Q: What does WC give for KSeO4 (P-1)?
A: The calculated bandgap is 3.20 eV.

Task: estimate the PBEsol result for Y2Pt10In3Ga (Amm2).
Answer: E_f -0.72 eV/atom

In experiments on HfCo3 (C15, Fd-3m), the saturation moment per atom is 0.09 μB.
Task: estimate the LDA result for HfCo3 (Pm-3m).
Answer: magnetic moment 0.26 Bohr magnetons per atom

Task: estimate the PBEsol result for ScNiGa (P-62m).
Answer: E_f -0.69 eV/atom

Q: What does B1WC give for HgCdSe2 (P3m1)?
A: The calculated E_g^dir is 0.444 eV.

Task: estimate the HSE06 result for Ba3IrO6 (Fm-3m).
Answer: magnetic moment 0.30 Bohr magnetons per atom

Q: What does r²SCAN give for Na2PbGe2Te4 (C2/m)?
A: The avg. NN distance at the Na site (14 neighbors) is 3.734 Å.

Task: estimate the r²SCAN result for Ag2MgSiO4 (I-4) (at 2 GPa).
Answer: CBM effective mass 0.39 m0

Task: estimate the r²SCAN result for Sc4TeS2 (Cmcm) (+1% biaxial strain in the (010) plane).
Answer: unit-cell parameter a 3.789 Å, lattice constant b 12.09 Å, unit-cell parameter c 12.61 Å, D_calc 4.271 g/cm^3, average nearest-neighbour interatomic distance 2.574 Å and shortest Sc–neighbor distance in the first coordination shell 2.495 Å

Task: estimate the HSE06 result for In4Al3Sb7 (R3m) (-1.5% biaxial strain in the (0001) plane).
Answer: calculated bandgap 0.92 eV

Task: estimate the MACE-MPA-0 (machine-learned potential) result for wilkmanite (Ni3Se4) (C2/m).
Answer: E_f -0.28 eV/atom

Q: What does HSE12 give for Z-phase TaCrN (P4/nmm)?
A: The calculated bandgap is 0.00 eV.

Q: What does rVV10 give for BaAuF5 (P-1) (remark: doubtful)?
A: The CBM effective mass is 2.09 m0.

Task: estimate the PBEsol result for Cu2HgPbSeTe3 (Cm).
Answer: N(E) within ~0.2 eV of E_F 0.269 states/eV per atom

Q: What does r²SCAN give for TiNi4Al5 (P4/mmm) (-2% biaxial strain in the (001) plane)?
A: The spectral reflectance at 589 nm is 51.70 %, the n(589 nm) is 2.474, the extinction coefficient k at 589 nm is 2.902, the n(193 nm) is 1.745 and the extinction coefficient k at 193 nm is 2.296.

Q: What does sX-LDA give for SnSiGe2 (Pmc21) (remark: doubtful: the gap is so narrow that the bands may be crossed or inverted)?
A: The calculated bandgap is 0.03 eV.